When hexagonal Fe3Se2Sn (P6_3/mmc, #194) is calculated with r²SCAN+rVV10, the magnetic moment per atom is 1.26 Bohr magnetons per atom.
When monoclinic Cl4MnSr (P2/m, #10) is calculated with MGGAC (remark: doubtful), the reciprocal of the direction-averaged inverse hole effective mass is 2.074 m0.
When trigonal GeSSb4Te6 (P-3m1, #164) is calculated with vdW-DF3-opt1, the formation enthalpy is -0.16 eV/atom.
We ran SevenNet-0 (machine-learned potential) on tetragonal AlInPt (P4/nmm, #129) (uniaxial [100] strain of +0.75%) and found that its volume per atom is 20.0 A^3/atom.
We ran r²SCAN on β-NTa2 (uniaxial [1-100] strain of -2.4%) (remark: doubtful) and found that its strain energy is 8.603 meV/atom.
We ran r²SCAN on orthorhombic LaY4 (Cmmm, #65) and found that its volume per atom is 34.1 A^3/atom.
When tetragonal Li2Nb2O7Pb (I4/mmm, #139) is calculated with GGA-PBEsol, the reciprocal of the direction-averaged inverse hole effective mass is 1.019 m0.
We ran GGA-PBEsol on tetragonal Pt8Ru (I4/mmm, #139) (remark: doubtful) and found that its 589 nm extinction coefficient is 5.350, its refractive index n (λ = 193 nm) is 1.197 and its 193 nm extinction coefficient is 1.396.
When cubic STiZr3 (Pm-3m, #221) is calculated with HSE06 (remark: doubtful: it includes the strain energy of another functional's geometry), the formation enthalpy is -0.47 eV/atom.
When cubic F6MoNaTl2 (Fm-3m, #225) is calculated with sX-LDA, the maximum atom-resolved spin moment is 2.679 μ_B.
We ran GGA-PBEsol on monoclinic Ge4SeTe3 (Pm, #6) and found that its wavenumber of the lowest-lying optical phonon at the Brillouin zone centre (negative if imaginary) is 51.50 cm⁻¹.
When cubic Li2MoSe4 (Fd-3m, #227) is calculated with PET-OMAD-S (machine-learned potential), the volume per atom is 22.6 A^3/atom.
When MnPtNi2 (P4/mmm) is calculated with PET-OMat-S (machine-learned potential), the single-crystal elastic constant C44 is 131.7 GPa, the Poisson's ratio (Hill) is 0.260, the longitudinal sound velocity vl (polycrystalline) is 4.909 km/s, the polycrystalline transverse sound velocity is 2.797 km/s and the Debye temperature (elastic) is 397.8 K.
We ran SevenNet-0 (machine-learned potential) on cubic CdCsH3 (Pm-3m, #221) and found that its formation enthalpy is 0.00 eV/atom.
When tetragonal Fe2O5SrY (P4/mmm, #123) is calculated with GGA-PBEsol, the DOS within ~0.2 eV of EF is 0.417 states/eV per atom, the spin polarization near the Fermi level is -36.39 % and the maximum atom-resolved spin moment is 2.735 μ_B.
When Li2Lu2Pd2PbSi (R3m) is calculated with r²SCAN, the density ρ is 9.688 g/cm3, the average nearest-neighbor distance is 2.718 Å, the a-axis lattice constant is 4.611 Å, the length of lattice vector c is 22.68 Å and the ⟨dNN⟩ (Pb site, 8-fold coordination) is 2.878 Å.
We ran HISS on Ir3Ge (Pm-3m) and found that its single-crystal elastic constant C44 is 167.6 GPa, its Poisson's ratio (Hill) is 0.356, its longitudinal sound velocity vl (polycrystalline) is 4.919 km/s, its polycrystalline transverse sound velocity is 2.327 km/s and its Debye temperature (elastic) is 323.8 K.
When D1a Ni4W is calculated with r²SCAN+rVV10, the DOS within ~0.2 eV of EF is 0.880 states/eV per atom.
We ran HSE06 on Rb2LiRhF6 (Fm-3m) and found that its formation enthalpy is -2.59 eV/atom.
We ran MGGAC on Se3Te2 (Cc) (+2.4% biaxial strain in the (001) plane) and found that its reciprocal of the direction-averaged inverse hole effective mass is 0.948 m0.
We ran CHGNet 0.3.0 (machine-learned potential) on AlB2-type HfB2 (P6/mmm) (+3% uniaxial strain along [0001], other dimensions held) and found that its wavenumber of the lowest-lying optical phonon at the Brillouin zone centre (negative if imaginary) is 212.5 cm⁻¹.
When tetragonal Ni3Pt5 (I-4m2, #119) is calculated with PBEsol+DMFT, the largest lasting magnetic moment of any d shell in the paramagnetic regime is 0.375 μ_B, the highest instantaneous on-site magnetic moment of the d electrons is 1.069 μ_B and the quasi-particle mass in units of the bare band mass is 1.694.
When rhombohedral CdO6Sc2Sn (R3, #146) is calculated with SevenNet-l3i5 (machine-learned potential), the single-crystal elastic constant C44 is 55.74 GPa, the Poisson's ratio (Hill) is 0.330, the longitudinal sound velocity vl (polycrystalline) is 6.540 km/s, the polycrystalline transverse sound velocity is 3.294 km/s and the Debye temperature (elastic) is 471.1 K.
We ran LDA on monoclinic AuBr2ClK2Rb2 (P2/m, #10) (biaxial ε∥ = +2.4%, (001) plane) and found that its strain energy is 2.702 meV/atom and its average in-plane normal stress (+ tensile, − compressive) is 0.528 GPa.